Computed values

At the HSE06 hybrid DFT level, Mg on Ga's site with added H near the interface of amorphous Al2O3 on β-Ga2O3(-201) (β-Ga2O3, d = 2.2 Å from interface 1) (remark: one site in one model; shallow levels aren't counted; its depth differs with its charge) shows a stable charge across the gap of β-Ga2O3 of 0.00 e.